{"formula": "[Al(C5H8NO4)(OH)(H2O)4]⁺ cation in water", "case": "octahedral, singlet, ligand bound by 1 carboxyl O, protonated at amine N; ligand, in any protonation state: L-glutamate", "xc": "ωB97M-V/SMD//B3LYP-D4 with no outer waters", "Wiberg bond order from Al to the ligand's carboxyl O": 0.40, "Wiberg bond order from Al to hydroxide": 0.58, "lowest Wiberg bond order from Al to water": 0.32, "highest Wiberg bond order from Al to water": 0.36}
{"formula": "aqueous [Al(C7H3NO4)(H2O)3]⁺", "case": "octahedral, singlet, ligand bound by 2 carboxyl O and 1 ring N; ligand, in any protonation state: dipicolinate", "xc": "ωB97M-V/SMD//B3LYP-D4 with no outer waters", "Wiberg bond order from Al to the ligand's carboxyl O": 0.41, "Wiberg bond order from Al to the ligand's ring N": 0.34, "lowest Wiberg bond order from Al to water": 0.36, "highest Wiberg bond order from Al to water": 0.38}